With PET-OMAD-S (machine-learned potential), we obtain for chalcopyrite cadmium silicon phosphide(110) surface (10.0 Å film) a surface energy of 0.81 J/m².
Calculations on monoclinic W4Mo2C3(010) surface (Cm) (9.0 Å film) with HSE06 (remark: doubtful: it includes the strain energy of another functional's geometry) yield a surface energy of 3.42 J/m².
Calculations on a (001) film of ScPdIn2 (about 11 Å thick (on the ordered crystal's own axes), with Mg for the outermost In) with BEEF-vdW yield a computed band gap of 0.00 eV.
Calculations on the (11-20) facet of trigonal lutetium oxyselenide (Lu2O2Se) (P-3m1) (3.7 Å film) with TM yield a computed band gap of 2.11 eV.
Calculations on PbTe3 (P4/nmm) with PET-OMAD-S (machine-learned potential) yield a volume of 32.2 Å³ per atom.
Calculations on rhombohedral Li4BaBi2(10-10) surface (R-3m) (5.6 Å film) with r2SCAN+D3(BJ) (remark: doubtful: the cells may differ in a second way, such as a distortion that only some of them made, so their differences needn't come from the stated change) yield a computed smallest direct gap of 0.726 eV.
Calculations on C_i[0] in cubic Hf6Al2N (Fm-3m) (36-atom cell) with HSE12s yield a density of states within about 0.4 eV of the Fermi level of 0.558 states/eV per atom.
Calculations on tetragonal Pt3Pd2 (I4/mmm) with PET-OMat-S (machine-learned potential) yield a shear modulus (Hill average) of 42.59 GPa, a Young's modulus (Hill average) of 119.7 GPa, an elastic constant C11 of 295.3 GPa, an elastic constant C12 of 149.8 GPa, an elastic constant C13 of 192.0 GPa and an elastic constant C33 of 242.1 GPa.
With HSE06, we obtain for the (100) surface of WRhNi6 (I4/mmm) (3.6 Å film) a computed band gap of 0.00 eV.
Calculations on orthorhombic Sc5Sb4Se(100) surface (Immm) (8.1 Å film) with r2SCAN+SOC yield a computed band gap of 0.00 eV.
With HSE06, we obtain for the (100) surface of Rb2MgCl2Br2 (I4/mmm) (12.5 Å film) an electron affinity of 1.65 eV.
Calculations on F substituting for H in LiNiH3 (Pm-3m) (1 in 24) with BEEF-vdW yield a density of states within about 0.4 eV of the Fermi level of 0.165 states/eV per atom.
With r2SCAN+D3(BJ)-ATM, we obtain for YCu6O8 (Fm-3m) a density of states within about 0.4 eV of the Fermi level of 0.432 states/eV per atom.
Calculations on monoclinic InGa3S4 (Cm) with rev-vdW-DF2 yield a hole mass (harmonic mean over directions) of 0.334 m_e and an energy of mixing from GaS and InS in the P63/mmc structure of 18.74 meV/atom.
Calculations on orthorhombic GaAl2As3(100) surface (Cmc21) (12.0 Å film) with HSEsol (remark: doubtful: it includes the strain energy of another functional's geometry) yield a surface energy of 0.81 J/m².
Calculations on orthorhombic MnFeB2(010) surface (Amm2) (7.2 Å film) with r2SCAN yield a net magnetic moment of 1.19 μB per atom.
Calculations on monoclinic NiCr2S4(001) surface (C2/m) (10.3 Å film) with r2SCAN (remark: doubtful) yield a net magnetic moment of 0.57 μB per atom.
With mBEEF, we obtain for the (100) surface of V3W3Mo2 (Immm) (7.7 Å film) a work function of 4.00 eV.
Calculations on a (001)-oriented film of Y2Sb (about 8 Å thick, with Sc for the outermost Y) with r2SCAN yield a density of states within about 0.2 eV of the Fermi level of 0.973 states/eV per atom.
Calculations on Pb substituting for Al in MnIr3Al2 (P4/mmm) (1 in 8) with MACE-MPA-0 (machine-learned potential) yield a substitution energy of 4.41 eV.
With HSE06, we obtain for orthorhombic MnFe2Ga(010) surface (Immm) (10.0 Å film) a net magnetic moment of 2.40 μB per atom.
Calculations on Mn_Li in tetragonal CsLiHgTe2 (I-4m2) (1 in 5) with r2SCAN (remark: doubtful: the moment doesn't fit the electron count, so bands are partly filled on this k-mesh) yield a computed widest gap near the Fermi level of 0.843 eV and a computed gap between filled and empty levels of 0.000 eV.
With HISS, we obtain for Bi_Sn (site 5 of 5) in monoclinic Sn5Ge3Si4 (Pm) (1 in 10) a density of states within about 0.4 eV of the Fermi level of 0.159 states/eV per atom.
Calculations on triclinic Ge6TeSe2S3 (P1) with PBEsol+SOC (remark: doubtful: it includes the strain energy of another functional's geometry) yield an energy of mixing from Ge6TeSe5 and Ge6TeS5 in the Cm structure of 4.694 meV/atom.
With HLE17, we obtain for a sheet of SbSeO (C2) (1 layer) a computed band gap of 1.78 eV.
With r2SCAN+D3(BJ), we obtain for a 2D sheet of monoclinic InSe2 (C2/m) (2 layers) a cleavage energy of 0.31 J/m².
Calculations on a 2D sheet of monoclinic HfSn2S4Se2 (C2/m) (3 layers) with HSE06+D3(BJ) yield a mean electron effective mass of 0.60 electron masses.
With LDA, we obtain for Zr6C5 (C2/m) a density of states within about 0.4 eV of the Fermi level of 0.303 states/eV per atom.
With TM, we obtain for the (010) surface of ScWN3 (P21/m) (6.9 Å film) an electron affinity of 2.95 eV.
With r2SCAN, we obtain for Fe_Cu in orthorhombic Nb4Cu3 (Cmmm) (1 in 12) a substitution energy of 0.55 eV.
Calculations on Pt5AlSi (P4/mmm) with LDA yield a density of states within about 0.4 eV of the Fermi level of 0.453 states/eV per atom.
Calculations on rhombohedral Ta3C2(11-20) surface (R-3m) (10.9 Å film) with SCAN+rVV10 yield a work function of 3.76 eV.